r²SCAN gives Tb3Ni6Al2(110) surface [Im-3m, No. 229] (no spin) a surface energy of 1.49 J/m².
r²SCAN gives MgCu2-type ScFe2 a formation energy of -0.16 eV per atom.
r²SCAN gives Sc2Mg2Co [I4/mmm, No. 139] a volume of 20.2 Å³ per atom.
r²SCAN predicts that Li2Sn2Se3 [P-1, No. 2] has a volume of 27.4 Å³ per atom.
r²SCAN gives Zr2TcCu [Fm-3m, No. 225] a bulk modulus of 153 GPa.
r2SCAN+rVV10, quasi-harmonic to first order predicts that InSiS3 [P-31m, No. 162] has a thermal expansion along c at 300 K by r2SCAN of 16.9 10⁻⁶/K.
a hydrogen-like model (on r2SCAN's band mass) gives interstitial P in MgTa2N4 [Cmcm] (remark: a hydrogen-like estimate) a defect's donor level, below the conduction-band bottom of 0.00 eV and a defect's deepest level, from the nearer band edge of 0.03 eV.
r²SCAN predicts that Ag4HgGe2S7 [Cc, No. 9] has a bulk modulus of 51 GPa.
r²SCAN gives L10 CuAu(101) surface [P4/mmm, No. 123] an adsorption energy of whole NH3 in r2SCAN of -0.51 eV.
RPA on RPBE's orbitals, for r2SCAN's lowest face predicts that L10 TiGa has a surface energy by the RPA of 1.72 J/m².
r²SCAN gives Mn2Fe5Al [P4/mmm, No. 123] a largest atomic moment of 3.71 μB, a magnetisation of 1.30 T and a size of the spin polarisation at Fermi level of 61 %.
r²SCAN gives CaPtSi2 [Cmcm, No. 63] a theoretical band gap of 0.00 eV.
r²SCAN gives a (10-2)-oriented surface of monoclinic tridymite (silicon dioxide) [Cc, No. 9] (remark: may be polar) a surface energy of 2.09 J/m². Experiment gives SiO2 (amorphous) a mean surface energy of 0.259 J/m² (296 K, heat of solution).
r²SCAN predicts that La(CN2)F [Cmcm] (remark: without LO-TO splitting) has a highest zone-center phonon of 2085 cm⁻¹.
LDA gives NaBaGe [Cmcm] a density of 4.01 g/cm³, an energy above competing phases of 21 meV/atom and a states at Fermi level of 0.41 per eV per atom.
r2SCAN+U gives Mn(BF4)F [Pnma] a shear modulus of 12 GPa and a Young's modulus of 31 GPa.
r²SCAN gives Sc4AgCd3 [P4/mmm, No. 123] a magnetic moment of 0.00 μB per atom.
r2SCAN+rVV10 gives Na2AgAl3(P2S6)3(001) surface [C2, No. 5] an ionization energy of 6.24 eV.
r2SCAN (on a learned potential's structures, which DFT didn't relax again where its forces were small, with any size correction from that potential's own relaxations) gives gadolinium aluminum garnet (GAG) a migration barrier for O by vacancies in all three directions of 0.93 eV.
PBEsol gives B2 ScPd a bulk modulus of 124 GPa.
r²SCAN gives a neutral Ga-site vacancy in cuspidine-type La4Ga2O9 a change of the net moment by a vacancy of 1 μB.
r2SCAN+rVV10 gives YBiO3 [R3c, No. 161] a flatness of the equilibrium shape of 1.
r²SCAN gives indium(II) sulfide(120) surface [Pnnm, No. 58] a surface energy of 0.56 J/m².
r2SCANh gives La17Bi6ScO36 [P1, No. 1] a volume of 17.8 Å³ per atom.